formula; case; theory; remark; result
RuH(PF2)2(PF3)2* fragmentation step giving RuH(PF2)2(PF3)* + PF3* on an Ru(0001) slab; -; optB88-vdW//rev-vdW-DF2; "this method puts whole depositions too far uphill; a bond is so stretched that an adsorbate may be little more than its pieces"; reaction energy at infinite separation of the adsorbed species -0.32 eV
non-crystalline Al2O3 with 7.2 surface OH groups per square nanometer; reaction O-H* + Hf(MeCp)2Me(OMe) → O-Hf(MeCp)2(OMe)* + CH4 (Hf(MeCp)2Me(OMe) = methoxo(methyl)bis(methylcyclopentadienyl)hafnium), lateral cell area: 2.22 nm²; rev-vdW-DF2//r²SCAN+rVV10; "not checked against measurements; one patch of a glass that a learned potential made; the slab has a lower form"; "energy of the adsorbed products relative to the separated reactants -2.49 eV; ΔE, separated reactants → separated products -2.25 eV; energy required to desorb the gaseous product 0.24 eV"
CHCHC* → CHC* + CH* on Si-terminated PtSi(011) (lattice parameters b < a < c); -; RPBE//rev-vdW-DF2; "not checked against measurements; the surface itself rearranges"; reaction energy at infinite separation of the adsorbed species 0.49 eV
Langmuir–Hinshelwood step WOF4* + BH2* → WOF3* + BH2F* on W(110); -; optB88-vdW//rev-vdW-DF2; this method puts whole depositions too far uphill; reaction energy at infinite separation of the adsorbed species -0.54 eV
the reaction TaCl* + H* → Ta* + HCl* on Al-terminated Al3Ta(110); -; r²SCAN+rVV10//rev-vdW-DF2; this method puts whole depositions too far uphill; reaction energy at infinite separation of the adsorbed species 2.36 eV
bare copper(111); "reaction [C2H3O2]* + Hf(NEtMe)4 → NEtMe* + [C2H3O2]Hf(NEtMe)3* (Hf(NEtMe)4 = tetrakis(ethylmethylamido)hafnium) at a full inhibitor layer of acetic acid (bound by AcOH → C2H3O2* + ½ H2; 6.7 per nm²), less one molecule per cell,, lateral cell area: 1.48 nm²"; r²SCAN+rVV10; "not checked against measurements; a product has no bond to the surface, and might desorb"; energy of the adsorbed products relative to the separated reactants -1.18 eV
bare Si(001)-(2×1) surface, biaxial strain +1.5%; "reaction Al (second layer) + Si (top layer) → Al (top layer) + Si (second layer) (direct exchange between the top two layers; the two bonded atoms swap places directly, with no adatom or vacancy to help), 2.44 nm² slab cell"; rev-vdW-DF2//r²SCAN+rVV10; "not checked against measurements; a bare dimer is flat rather than buckled in some state; on this stretched face a flat dimer may be lower"; "reaction energy (ΔE_rxn) -0.36 eV; ΔE_rxn, product at the best site found -0.52 eV"
bare Si(001)-(2×1) surface, biaxial strain −1.5%; "reaction Ge2H6(g) → GeH3* + GeH3* (dissociative adsorption; the two halves go to facing atoms of two dimer rows) at whichever two nearby dimer atoms give the lowest path (bare Si and bare Si), 2.29 nm² slab cell"; HSE06-D3(BJ)//r²SCAN+rVV10; "not checked against measurements; a state with two lone dangling bonds may have a lower, spin-polarized form"; energy change on going from the separated reactants to the product -2.28 eV
reaction Ni(iPr-dad)* → Ni* + iPr-dad* on Ni-terminated δ-Ni2Si(100) (axes b < a < c); iPr-dad: 1,4-diisopropyl-1,4-diazabutadiene; optB88-vdW//rev-vdW-DF2; this method puts whole depositions too far uphill; reaction energy at infinite separation of the adsorbed species 0.07 eV
N2(ads) → 2 N(ads) on Mo(110) with 10.7 preadsorbed O atoms per nm²; simulation cell of 1.12 nm² in the surface plane; rev-vdW-DF2; "not checked against measurements; the layer rearranges into a higher form than its reference, and a lower one may exist; the layer has a lower arrangement that the search missed"; reaction energy at infinite separation of the adsorbed species -2.53 eV
the reaction CCCCC* → CCC* + C2* on Si-terminated MnP-type RhSi(011) (axes b < a < c); -; r²SCAN+rVV10//rev-vdW-DF2; not checked against measurements; reaction energy at infinite separation of the adsorbed species 0.78 eV
loss of one H atom from adsorbed CH3NH to the surface, forming CH3N* and H*, on Al-terminated Al3Ti(110); -; rev-vdW-DF2; not checked against measurements; reaction energy at infinite separation of the adsorbed species -0.14 eV
dissociation of adsorbed SiHCl into SiH* and Cl* on Si-terminated t-WSi2(112) (tetragonal); -; rev-vdW-DF2; not checked against measurements; reaction energy at infinite separation of the adsorbed species -0.32 eV
reaction TiCpCl* → Ti(Cp)* + Cl* on Si-terminated C54-TiSi2(111); -; r²SCAN+rVV10//rev-vdW-DF2; this method puts whole depositions too far uphill; reaction energy at infinite separation of the adsorbed species -0.14 eV
non-crystalline HfO2 with 6.7 surface OH groups per square nanometer; "reaction Hf(NMe2)4 → HfC8H24N4(H)* (in which the surface's O-H bond parts, with what it took from the surface in brackets; Hf(NMe2)4 = tetrakis(dimethylamido)hafnium) at a full inhibitor layer of hexamethyldisilazane (bound by SiMe3(NHSiMe3) + H* → SiC3H9* + SiC3H11N; 2.5 per nm²), lateral cell area: 1.19 nm²"; optB88-vdW//r²SCAN+rVV10; "not checked against measurements; a product has no bond to the surface, and might desorb; one patch of a glass that a learned potential made"; energy of the adsorbed products relative to the separated reactants -1.02 eV
reaction Ir(EtCp)* + O* → Ir(cyclo[C(CHCH3)CHCHCHCH])* + OH* on Ir(211); -; rev-vdW-DF2; this method puts whole depositions too far uphill; reaction energy at infinite separation of the adsorbed species -0.61 eV
amorphous SiO2 with 4.1 OH per nm²; "reaction [C2F3O2]* + Ru(EtCp)2 → EtCp* + [C2F3O2]Ru(EtCp) (Ru(EtCp)2 = bis(ethylcyclopentadienyl)ruthenium) at a full inhibitor layer of CF3COOH (bound by CF3COOH + OH* → C2O2F3* + H2O; 3.4 per nm²), 1.45 nm² cell"; rev-vdW-DF2//r²SCAN+rVV10; "not checked against measurements; one patch of a glass that a learned potential made; the slab has a lower form"; "energy of the adsorbed products relative to the separated reactants 1.99 eV; ΔE, separated reactants → separated products 2.31 eV"
surface dissociation step CH3I* + * → CH3* + I* on Al/Ir-terminated IrAl(110); -; RPBE//rev-vdW-DF2; not checked against measurements; reaction energy at infinite separation of the adsorbed species -0.98 eV
O3* → O2* + O* on Rh(111) precovered with 6.0 Cl/nm²; simulation cell of 1.01 nm² in the surface plane; RPBE//rev-vdW-DF2; "not checked against measurements; an adsorbed state may be short-lived; it may split as it lands"; reaction energy at infinite separation of the adsorbed species -1.99 eV
loss of one Cl atom from adsorbed SiClF2 to the surface, forming SiF2* and Cl*, on Si-terminated NbSi2(10-12); -; r²SCAN+rVV10//rev-vdW-DF2; not checked against measurements; reaction energy at infinite separation of the adsorbed species -0.33 eV
Ge(001)-(2×1) with all other surface sites capped by H; reaction Cl* + H* → HCl(g) (recombinative desorption) at the two atoms of one dimer (Ge-Cl and Ge-H), 2.56 nm² slab cell; HSE06-D3(BJ)//r²SCAN+rVV10 with a ωB97M-V cluster correction; not checked against measurements; energy of reaction to the separated products 2.16 eV
reaction AlH2(Me-amd)* → AlH2* + Me-amd* on Al-terminated θ-CuAl2(001); Me-amd: N,N'-dimethylacetamidinate; RPBE//rev-vdW-DF2; this method puts whole depositions too far uphill; reaction energy at infinite separation of the adsorbed species -0.37 eV
decomposition of adsorbed AlH(CH3)2Cl to adsorbed AlH(CH3)Cl and adsorbed CH3 on Al/Rh-terminated RhAl(110); -; r²SCAN+rVV10//rev-vdW-DF2; "this method puts whole depositions too far uphill; a bond is so stretched that an adsorbate may be little more than its pieces"; reaction energy at infinite separation of the adsorbed species -0.22 eV
pristine β-Si3N4(10-10); etch step Br2(g) → Br (on 1 N) + Br (on 1 Si), with the surface's N-Si parted (Br2 breaking its Br-Br bond), periodic slab with a lateral area of 1.32 nm²; rev-vdW-DF2//r²SCAN+rVV10; not checked against measurements; E_rxn (product minus isolated reactants) -3.23 eV